Simulation summary

second transition state in the aqueous oxidation of the Si-H bond of SiH(NH2)2-H (a cluster model of hydrogen-rich nitride or polysilazane) by peracetic acid, 3 further explicit waters, etchant at 1 mol/L, multistep oxidation; at this point: H-O forms, Si-H breaks and O-O breaks by ωB97M-V/SMD//B3LYP-D4 -> Wiberg bond order (WBO) of the silicon–hydrogen bond to the leaving group 0.57, IAO partial charge of the central Si 1.35 e, IAO atomic charge on the departing H atom -0.15 e
the reaction SiH3Cl* → SiH2Cl* + H* on Si-terminated C54-TiSi2(111) precovered with 1.7 C6H6 per nm², 1.82 nm² cell by harmonic transition-state theory on r2SCAN+rVV10//rev-vdW-DF2 (remark: the same calculation in rev-vdW-DF2 missed its lab check on clean surfaces' barriers) -> log10 of the reverse rate constant in s⁻¹ at 300 °C, per site at unit coverages 8.3, log10(reaction probability per collision from the gas) at 300 °C, site blocking by the layer ignored 0.0
amorphous In-Zn oxide (In:Zn = 2:1), O atom (bonded to 1 In and 2 Zn; 3.65 Å from the defect) at an O vacancy (charge 0; the missing O was bonded to 3 In and 1 Zn; nearest metals Zn at 1.8 Å, In at 1.8 Å, In at 2.5 Å, In at 2.7 Å and Zn at 3.8 Å) by HSE06 on r2SCAN geometries (remark: such values missed their lab check; a learned potential made the glass) -> nuclear quadrupole coupling constant C_Q of ¹⁷O 3.83 MHz
the reaction MoO2I2* → MoO2I* + I* on Mo(111) by harmonic transition-state theory on optB88-vdW//rev-vdW-DF2 (remark: the same calculation in rev-vdW-DF2 missed its lab check on barriers; a bond is so stretched that an adsorbate may be little more than its pieces; it probably has a faster way to split) -> decadic logarithm of the forward rate coefficient in s⁻¹ at 200 °C 6.6, decadic logarithm of the forward rate coefficient in s⁻¹ at 300 °C 7.6, decadic logarithm of the forward rate coefficient in s⁻¹ at 400 °C 8.3
SiC (silicon carbide) in P6₃mc, No. 186, Si recoil, 4H, [1 -0.61 -0.39 0.7] PKA from one of the symmetry-inequivalent sites, CN = 4 (C), 192-atom box, 0 K, E_PKA = 81 eV, 33° off a NN direction, impact parameter b = 0.7 Å for Si at 3.0 Å downrange, single run by r²SCAN (remark: not checked against measurements) -> total formation energy of the relaxed residual defects 6.46 eV
AlFI_ads → AlF_ads + I_ads on aluminum-terminated NiAl(100) by harmonic transition-state theory on RPBE//rev-vdW-DF2 (remark: the saddle is mainly another motion than the bond's breaking) -> decadic logarithm of the forward rate coefficient in s⁻¹ at 200 °C 11.9, decadic logarithm of the forward rate coefficient in s⁻¹ at 300 °C 12.0, decadic logarithm of the forward rate coefficient in s⁻¹ at 400 °C 12.0, log10 of the reverse rate constant in s⁻¹ at 300 °C, per site at unit coverages 5.8
Ru(acac)3* + O* → Ru(acac)2* + CH₃C(O)₂CHC(CH₃)O* on Ru(101̄1), acac: acetylacetonate by harmonic transition-state theory on RPBE//rev-vdW-DF2 (remark: the saddle is only one stage's, and another may be higher; the barrier may be far too high, as the path may not begin at the reactant's lowest pose; DFT didn't follow the whole path) -> log10 of the reverse rate constant in s⁻¹ at 300 °C, per site at unit coverages 3.7
Mn cluster of 4 atoms on β-Si₃N₄(101̄0) carrying 4.5 NH₂/nm² and 4.5 NH/nm², lowest-energy isomer identified, without surface reaction by PBEsol (remark: the same calculation in r2SCAN+rVV10 missed its lab check; may include a change of the surface itself; its magnetic state differs between methods) -> Eb = [n E_adatom/slab − E_cluster/slab − (n − 1) E_slab]/n 1.18 eV, detachment energy of one atom to an isolated adatom 1.72 eV, binding energy per atom relative to free atoms (positive = bound) 1.86 eV, dissociation energy into adsorbed 2-atom and 2-atom clusters 2.68 eV
ZnMgSe₂ in P4̄m2, No. 115, ruthenium substitutional on zinc (Ru_Zn), alloy with ordered site occupancies by DD-RSH-CAM -> zero-phonon line for electron capture in charge state +1 2.70 eV, lattice relaxation energy for electron capture by the +1 charge state 0.29 eV, avg. phonon energy (e⁻ capture at q = +1) 31 meV, lower bound on the Huang–Rhys factor S for electron capture in charge state +1 9.5, classical electron capture barrier ΔEb (initial charge +1) 4.97 eV, luminescence band maximum for radiative capture of an electron by the defect with charge +1 2.41 eV
rutile (titanium dioxide), mercury substitutional on titanium (Hg_Ti), μ_tot(q = +2) = 0 μB, μ_tot(q = +1) = 1 μB by HSE06 + one-dimensional multiphonon theory (remark: one charge is never the lowest (negative U); depends on the cell's size; the host also self-traps holes; other routes probably dominate; such values missed their lab check badly, and real capture can be far faster) -> hole capture cross section by direct multiphonon emission at 300 K for the defect in charge state +1 8.3e-17 cm², hole capture cross section by direct multiphonon emission at 150 K for the defect in charge state +1 1.2e-16 cm², hole capture cross section by direct multiphonon emission at 450 K for the defect in charge state +1 6.3e-17 cm², hole capture coefficient Cp at 300 K by direct multiphonon capture, initial charge state +1 6e-10 cm³/s, thermal activation energy of σp near 300 K, hole capture by the defect in charge state +1 -0.02 eV
near-interface Si dangling bond (three N neighbours) with an extra Br, Si₃N₄ on polar-face GaN, Si₃N₄/GaN interface #2 (N-polar, (0001̄)), 1.0 Å on the amorphous Si₃N₄ side by r²SCAN (remark: one site in one model; the site was built around H, so may be tight; a lower structure may be missing; the defect moves or rebonds away from this site; not checked against measurements) -> Br binding energy at fixed charge state q = +1 (free-atom reference, positive = bound) 1.60 eV, Br binding energy at fixed charge state q = 0 (free-atom reference, positive = bound) 2.71 eV, bromine binding energy referenced to the free atom (Fermi energy at the GaN valence-band maximum, positive if favourable) 1.60 eV, BE w.r.t. free Br atom (positive = bound, midgap EF in GaN) 1.60 eV, BE w.r.t. free Br atom (positive = bound, EF at GaN CB edge) 2.70 eV
cluster of 2 Nb atoms on the bare AlN(101̄0) surface, lowest-energy isomer identified, without surface reaction by PBEsol (remark: the same calculation in r2SCAN+rVV10 missed its lab check; the program warned about an electronic state) -> binding energy per atom relative to free atoms (positive = bound) 5.09 eV
wurtzite GaN in P63mc, P on N's site next to interstitial Ga, charge +1, C1 symmetry, atom: the defect's P, with 5 Ga as neighbours by r²SCAN -> maximum eigenvalue of the atom's 3×3 on-site Hessian block (all other atoms frozen) 24.3 eV/Å², middle eigenvalue of the on-site force-constant matrix with all other atoms held fixed 17.3 eV/Å², smallest eigenvalue of the on-site force-constant matrix with all other atoms held fixed 15.9 eV/Å²
α-cristobalite SiO2(101) with 4.9 single silanols per nm², band of the Si-O stretch of OH bonded to Hf and Si (mixed with the torsion of OH bonded to Si; 2 modes per cell) at the reacting site before the step Hf-O-H* + InMe3 → Hf-O-InMe2* + CH4 (earlier: HfCl4 binds at O-H and loses Cl as HCl, then H2O replaces the grafted group's Cl with OH, releasing HCl (three times)), 1.6 nm² cell by r2SCAN+rVV10 (remark: such values missed their lab check in r2SCAN+rVV10) -> minimum harmonic wavenumber among the band's modes 839 1/cm, highest harmonic normal-mode frequency within the band 857 1/cm, harmonic vibrational frequency for an electric field normal to the surface 856 1/cm, harmonic wavenumber for an electric field parallel to the surface 841 1/cm
reaction Hf(N(CH3)2)3(Cp)* + H* → Hf(N(CH3)2)3* + CpH* on Si-terminated HfSi(210) (axes b < c < a) by rev-vdW-DF2 (remark: this method puts whole depositions too far uphill) -> ΔE_rxn (species adsorbed separately) -0.93 eV
gaseous NiOCl2 by r2SCAN-D4//ωB97X-D3(BJ) -> energy of the triplet relative to the quintet 8.6 kJ/mol
Zr at the coincidence interface of Mo(110) with β-Si3N4(0001), one solute atom per 1.05 nm², matched at 15:2 surface cells, rotated by 19.5°, Si3N4 strained by 3.6% and 1.5% by r²SCAN (remark: not checked against measurements; an idealized interface, with no sites tried inside the Si3N4; the fracture surfaces are metastable; the parted face has a broken bond, near which the guest sits; includes a transfer of charge that parted faces wouldn't have) -> solute segregation energy to the free Si₃N₄ fracture surface relative to a substitutional site in bulk Mo (negative if bound) -3.52 eV
amorphous 1:4:1 indium-gallium-zinc oxide, O atom (bonded to 1 In and 2 Ga at 1.81 to 2.20 Å), defect-free quenched configuration #4 by HSE06 on r2SCAN geometries (remark: such values missed their lab check; a learned potential made the glass; the sign means little, as η is near 1) -> nuclear quadrupole coupling constant C_Q of ¹⁷O -4.98 MHz
O vacancy with added N near the amorphous HfO₂/amorphous SiO₂ interface (model 2), at a depth of 0.3 Å in amorphous HfO₂ from interface 1 by HSE06 (remark: one site in one model) -> net spin magnetic moment in charge state +2 1 μB, nearest-neighbour distance of the N atom (N–O), q = +2 1.322 Å, IAO-based partial atomic charge on N at total charge +2 -0.34 e, Hirshfeld spin population of the most spin-polarized atom, N, charge state +2 0.55 μB
the aqueous cleavage of the Si-Si bond of Si(OH)3-SiH3 (a cluster model of silicon) by HF2⁻, 6 further explicit waters, etchant at 1 mol/L, associative path by ωB97M-V/C-PCM//B3LYP-D4 (remark: this method missed its lab check) -> ΔG(separated reactants → intermediate adduct) at 25 °C 35.5 kJ/mol
antiparallel bilayer of CdI₂-type ZnBr₂ on SnSe₂ with AbC BaC stacking, stacking sequence read from the bottom up, capital letters denote anions, lattice-matched by strain by optB86b-vdW (remark: not checked against measurements) -> electrostatic potential step Δφ across the slab (vacuum above minus below) 98.3 mV, interlayer shear mode frequency in the rigid-layer approximation 14.1 1/cm, rigid-layer breathing mode frequency 27.2 1/cm
cubic yttrium oxide, complex formed by a calcium substitutional on yttrium and a zirconium substitutional on yttrium (Ca_Y–Zr_Y), +1 charge state, spin-1/2, at Y sites with 6 and 6 O neighbors at average distances of 2.28 and 2.28 Å respectively, near-C1 symmetry by PBEsol on HSE06 geometries -> total net spin on calcium atoms 0.00 electrons, total net spin on oxygen atoms 1.02 electrons, total net spin on yttrium atoms -0.02 electrons, total net spin on zirconium atoms 0.00 electrons
a-Ga₂O₃, Ga atom (bonded to 4 O at 1.82 to 1.99 Å), defect-free quenched configuration #5 by r²SCAN (remark: such values missed their lab check; a learned potential made the glass) -> quadrupole interaction constant C_Q of the ⁷¹Ga nucleus 21.9 MHz, ηQ 0.51
a-Ga-Zn-O (cation ratio Ga:Zn = 2:1), Ga atom (with a share of the trapped electrons; neighbours O at 1.85, 1.85 and 2.19 Å; nearest metal Zn at 2.39 Å; 2.82 Å from the defect) at interstitial H (charge -1; as a hydroxyl; nearest metals Ga at 2.5 Å, Zn at 2.5 Å, Ga at 2.5 Å, Ga at 2.7 Å and Ga at 2.8 Å) by r²SCAN (remark: a learned potential made the glass; metals trap two of the electrons) -> number of s electrons gained within the atom's sphere on introducing the defect 0.16
amorphous 1:3:6 indium-gallium-zinc oxide, Ga atom (bonded to 4 O; 3.44 Å from the defect) at an O vacancy (charge 0; the missing O was bonded to 1 Ga and 3 Zn; nearest metals Ga at 1.6 Å, Zn at 1.6 Å, Zn at 2.1 Å, Zn at 2.4 Å and Ga at 3.4 Å) by LAK on r2SCAN geometries (remark: such values missed their lab check; a learned potential made the glass) -> quadrupole interaction constant C_Q of the ⁷¹Ga nucleus 8.7 MHz
monoclinic hafnium oxide in P2₁/c, No. 14, complex formed by a tin substitutional on hafnium and an oxygen self-interstitial (Sn_Hf–Oᵢ), charge -1, spin 1/2, about C1 symmetry, nucleus: Sn with 7 O at 2.03 to 2.29 Å, part of the defect, 3.62 Å from the atom with the most spin by DD-PBE0 on HSE06 geometries (remark: this charge is never the stable one) -> Voronoi spin population of the atom 0.000 electrons
In dangling bond (back-bonded to two P and one O) near the Al₂O₃/In-terminated InP(001) interface, 0.5 Å into the InP from interface 1, the upper cation-terminated (001) face of InP against Al2O3, total charge +1, reaction: In-H → bare In + H in a nearby bond by r2SCAN + transition-state theory with a kT/h prefactor (remark: one path at one site in one model; the bonds that change differ from those named; not checked against measurements) -> log10 of the backward rate constant in s⁻¹, including ZPE correction, at 125 °C 5.0, log10 of the backward rate constant in s⁻¹, including ZPE correction, at 400 °C 8.4
the reaction RuH2(PF3)4* → RuH(PF3)4* + H* on Al-terminated RuAl(100) precovered with 13.6 H per nm², 1.61 nm² cell by rev-vdW-DF2 (remark: this method missed its lab check on clean surfaces' barriers; any barrier to entering the layer is left out; only an estimate, as no saddle converged) -> TS energy vs. gas-phase reactant -1.37 eV
reaction RhF5* → RhF4* + F* on Si-terminated MnP-type RhSi(011) (axes b < a < c) precovered with 7.6 F per nm², in-plane cell area 1.58 nm² by harmonic transition-state theory on r2SCAN+rVV10//rev-vdW-DF2 (remark: the same calculation in rev-vdW-DF2 missed its lab check on clean surfaces' barriers; the surface itself rearranges; an adsorbed state may be short-lived; the layer rearranges into a higher form than its reference, and a lower one may exist; the search may have missed a lower arrangement of the layer) -> log10 of the reverse rate constant in s⁻¹ at 300 °C, per site at unit coverages -19.6
AlInP₂ in P4̄m2, No. 115, vanadium substitutional on aluminum by DD-RSH-CAM -> nearest-neighbour V–P distance, charge state 0 2.42 Å, displacement of V from the lattice site in charge state 0 0.00 Å, nearest-neighbour V–P distance, charge state -1 2.47 Å, displacement of V from the lattice site in charge state -1 0.15 Å
Ta-O bond breaking by acid hydrolysis (H₃O⁺, aqueous) in the TaO(OH)₂-OTaO(OH)₂ cluster model of Ta₂O₅, explicit solvation by 6 extra waters, 1 molar etchant, hydrolytic mechanism by ωB97M-V/SMD//B3LYP-D4 (remark: this method missed its lab check; includes the metal's uptake of water; the metal may hold too few waters; forms with a further bridge, which can be much lower, were left out) -> ΔE‡ for Ta–O cleavage relative to separated reactants -129.7 kJ/mol, electronic energy ΔE of the product complex referenced to the free reactants -162.9 kJ/mol
oxygen vacancy in 1:1:1 amorphous In-Ga-Mg oxide (In:Ga:Mg cation ratio), average over sites by HISS (remark: a learned potential made the glass; not checked against measurements; in r2SCAN it would probably ionise first at most sites; a larger cell would probably lower r2SCAN's barrier at most sites) -> Em,min for one vacancy hop, q = 0 2.05 eV